First-principles data

r²SCAN+rVV10//rev-vdW-DF2 predicts that the AlH(CH3)2I* fragmentation step giving AlH(CH3)I* + CH3* on an Al3Sc(111) slab with an Al/Sc mixed termination (remark: the same calculation in rev-vdW-DF2 missed its lab check; only an estimate, as no saddle converged; further bonds break past the saddle) has an activation barrier from the adsorbed reactant of 0.94 eV.

rev-vdW-DF2 gives COH* → OH* + C* on Ru(10-11) (remark: this method missed its lab check) an activation barrier from the adsorbed reactant of 1.01 eV.

r²SCAN+rVV10//rev-vdW-DF2 predicts that the reaction Mo(C2H5)F2* → Mo(C2H5)F* + F* on Mo(110) (remark: the same calculation in rev-vdW-DF2 missed its lab check; the saddle has no imaginary mode on a rigid slab) has an activation barrier from the adsorbed reactant of 0.44 eV.

RPBE//rev-vdW-DF2 gives *AlCl2F → *AlClF + *Cl on the Al/Co-terminated CoAl(110) facet an activation barrier from the adsorbed reactant of 0.11 eV and an energy of the transition state relative to the gas-phase reactant of -1.01 eV.

rev-vdW-DF2 gives the reaction CH3CCHCCH2* → CH2CCHCCH2* + H* on Al/Rh-terminated RhAl(110) (remark: this method missed its lab check) an activation barrier from the adsorbed reactant of 0.40 eV.

rev-vdW-DF2 gives NH* + * → H* + N* on Rh(111), with * a surface site (remark: this method missed its lab check) an activation barrier from the adsorbed reactant of 1.17 eV.

rev-vdW-DF2 gives the dissociation of adsorbed SiH2N(CH3)2 into adsorbed SiHN(CH3)2 and H on Si/Ti-terminated C54 TiSi2(131) (a < b < c setting) (remark: this method missed its lab check) an activation barrier from the adsorbed reactant of 0.81 eV.

optB88-vdW//rev-vdW-DF2 predicts that *SiHCH3 → *SiCH3 + *H on Mo3Si(110) (Si-terminated) (remark: the same calculation in rev-vdW-DF2 missed its lab check; the top lies below the separated reactants or products) has an activation barrier from the adsorbed reactant of 0.22 eV.

optB88-vdW//rev-vdW-DF2 predicts that the reaction Ir(acac)(CO)2* → Ir(acac)(CO)* + CO* on Al/Ir-terminated IrAl(110) (acac: acetylacetonate) (remark: the same calculation in rev-vdW-DF2 missed its lab check) has an activation barrier from the adsorbed reactant of 0.49 eV and an energy of the transition state relative to the gas-phase reactant of -2.19 eV.

r²SCAN+rVV10//rev-vdW-DF2 predicts that the reaction CH2NH* → CH2* + NH* on Al-terminated γ-TiAl(110) (remark: the same calculation in rev-vdW-DF2 missed its lab check; the slab's lower magnetic state isn't used) has an activation barrier from the adsorbed reactant of 0.70 eV and an energy of the transition state relative to the gas-phase reactant of -1.07 eV.

optB88-vdW//rev-vdW-DF2 gives the reaction EtCpH* → (EtCp)* + H* on Al/Ni-terminated NiAl(110) (EtCpH: 1-ethylcyclopentadiene) (remark: the same calculation in rev-vdW-DF2 missed its lab check) an activation barrier from the adsorbed reactant of 0.51 eV and an energy of the transition state relative to the gas-phase reactant of -0.27 eV.

RPBE//rev-vdW-DF2 gives cyclo[C(CH2CH3)(SiCl3)CHCHCHCH]* decomposition to (EtCp)* and SiCl3* over Ni-terminated δ-Ni2Si(100) (indexed with b < a < c) (remark: only an estimate, as no saddle converged) an activation barrier from the adsorbed reactant of 1.22 eV and an energy of the transition state relative to the gas-phase reactant of 0.83 eV.

rev-vdW-DF2 gives the elementary step *BN → *B + *N on the Al-terminated (110) surface of Al3Ti (remark: this method missed its lab check) an activation barrier from the adsorbed reactant of 1.18 eV.

rev-vdW-DF2 predicts that the bond scission of adsorbed NH2 that gives NH* and H* on iridium (211) (remark: this method missed its lab check) has an activation barrier from the adsorbed reactant of 1.38 eV.

r²SCAN+rVV10//rev-vdW-DF2 predicts that CH2CHCH_ads → CHCHCH_ads + H_ads on silicon-terminated tetragonal WSi2(112) (remark: the same calculation in rev-vdW-DF2 missed its lab check) has an activation barrier from the adsorbed reactant of 1.63 eV.

optB88-vdW//rev-vdW-DF2 predicts that the reaction Mo((CH3)3CN)2(HN(CH3)2)(N(CH3)2)(NH)* → Mo((CH3)3CN)2(N(CH3)2)(NH)* + HN(CH3)2* on Mo/N-terminated β-Mo2N(001) (remark: the same calculation in rev-vdW-DF2 missed its lab check) has an activation barrier from the adsorbed reactant of 0.07 eV.

rev-vdW-DF2 gives the reaction SiN* → N* + Si* on Ru/Si-terminated CsCl-type RuSi(110) (remark: this method missed its lab check; the saddle has no imaginary mode on a rigid slab) an activation barrier from the adsorbed reactant of 1.21 eV.

rev-vdW-DF2 predicts that the reaction C2H5* → CH3* + CH2* on Si-terminated PtSi(011) (axes b < a < c) (remark: this method missed its lab check) has an activation barrier from the adsorbed reactant of 2.59 eV.

rev-vdW-DF2 gives the dissociation of CH3CH2CH2* into CH3CHCH2* and H* on Si-terminated hexagonal MoSi2(10-11) (remark: this method missed its lab check; the surface itself rearranges; the barrier may be too low, as DFT didn't follow the whole path) an activation barrier from the adsorbed reactant of 1.26 eV.

rev-vdW-DF2 predicts that Ta(NH3)F4* → Ta(NH3)F3* + F* on the N-terminated ε-TaN(10-11) surface (remark: this method missed its lab check; the barrier may be too low, as DFT didn't follow the whole path) has an activation barrier from the adsorbed reactant of 0.23 eV.

r²SCAN+rVV10//rev-vdW-DF2 predicts that the reaction HN(CH3)2* → N(CH3)2* + H* on Cu(111) (remark: the same calculation in rev-vdW-DF2 missed its lab check) has an activation barrier from the adsorbed reactant of 1.63 eV and an energy of the transition state relative to the gas-phase reactant of 0.56 eV.

r²SCAN+rVV10//rev-vdW-DF2 predicts that Si2H6* → 2 SiH3* on Si-terminated CoSi2(111) (remark: the same calculation in rev-vdW-DF2 missed its lab check; an adsorbed state has a lower form, perhaps behind a barrier) has an activation barrier from the adsorbed reactant of 0.72 eV.

rev-vdW-DF2 gives the reaction SiCl3* → SiCl2* + Cl* on Si-terminated ZrSi2(021) (axes c < a < b) (remark: this method missed its lab check; the barrier may be too low, as DFT didn't follow the whole path) an activation barrier from the adsorbed reactant of 0.30 eV.

r²SCAN+rVV10//rev-vdW-DF2 predicts that the reaction Si2Cl6* → 2 SiCl3* on Si-terminated NbSi2(10-12) precovered with 3.9 CH3O per nm² (cell cross-section 1.53 nm^2) (remark: the same calculation in rev-vdW-DF2 missed its lab check on clean surfaces' barriers; the surface itself rearranges; the layer rearranges into a higher form than its reference, and a lower one may exist; an adsorbed state may be short-lived; only an estimate, as no saddle converged) has an activation barrier from the adsorbed reactant of 0.96 eV.